DFT (r2SCAN) run on PaPd2Bi (Fm-3m) (remark: the magnetic order is undecided) finished: net magnetization = 0.00 μB/atom
r2SCAN+rVV10 run on MgTl2S2 (No. 164) finished: net magnetization = 0.00 μB/atom